| formula | case | theory | remark | net Rh growth per cycle (200 °C) [atoms/nm²] | net Rh growth per cycle (300 °C) [atoms/nm²] |
|---|---|---|---|---|---|
| thermal ALD of rhodium films on Rh(111) from RhCl3, with B2H6 as the second reactant | doses: 10 Pa for 2 s then 100 Pa for 10 s, with 5 s purges | a mean-field microkinetic model on rev-vdW-DF2 (worse than guessing on published processes) | this model missed its lab check; saturation is unsure, as dense layers rebuild the surface; self-limited growth; growth may be false, as a reactant would probably just condense | 10 | 28 |